First-principles data

formula  method  Sn–C distance in the product (broken bond) [Å]  Sn–C Mayer bond order in the product (broken bond)  interatomic distance R(Sn-Si) of the newly created bond in the product [Å]  Mayer bond order of the new Sn-Si bond in the product  interatomic distance R(Si-C) of the newly created bond in the product [Å]  Mayer bond order of the new Si-C bond in the product
gas-phase insertion reaction of SiF$_2$ with Sn(CH$_3$)$_4$ giving Sn(SiF$_2$CH$_3$)(CH$_3$)$_3$  ωB97X-D3(BJ)  3.76  0.00  2.54  0.88  1.85  1.13